{"compound": "Rb3KZn2Pb2", "space_group": "Pm", "system": "-2.25% biaxial strain in the (001) plane, other dimensions held", "method": "GLLB-SC", "CBM effective mass [mₑ]": 0.63}
{"compound": "BaSi7P10", "space_group": "#1", "system": "+1.6% isotropic strain within the (001) plane", "method": "PBEsol", "remark": "doubtful", "CBM effective mass [mₑ]": 0.34}
{"compound": "InCd2LiSe4", "space_group": "#121", "method": "PBEsol", "CBM effective mass [mₑ]": 0.13}
{"compound": "cubic Ba2BiTaO6", "space_group": "Fm-3m", "method": "HSE06", "CBM effective mass [mₑ]": 0.70}